DFT results

C15H15N5O2 (P-1); r2SCAN+rVV10; formation enthalpy 0.01 eV atom⁻¹
Co2BaP2 (I4/mmm); DFT (r2SCAN); μ_Co 0.56 μB
AlGa4Rh (I4/mcm); DFT (r2SCAN); Bader volume averaged over Rh sites 22.2 Å^3; Bader volume averaged over Ga sites 17.1 Å^3; Bader volume averaged over Al sites 8.2 Å^3
Ga3CoBa (Pm-3m); DFT (r2SCAN); magnetic moment 0.00 μ_B/atom
ZnRh4La2Si3 (P-4m2); DFT (r2SCAN); interband ε2 at 0.5 eV 64; interband ε2 at 0.75 eV 48; interband ε2 at 1 eV 40; interband ε2 at 1.25 eV 26; interband ε2 at 1.5 eV 23; interband ε2 at 2 eV 16
PuCd2K3O6 (C2/m); hybrid DFT (HSE06); calculated energy band gap 2.92 eV
RaMn2P2 (I4/mmm); hybrid DFT (HSE06); calculated min. direct gap 1.31 eV; calculated band-gap energy (incl. SOC) 1.13 eV
RuCrV (Amm2); DFT (r2SCAN); bulk modulus K 188 GPa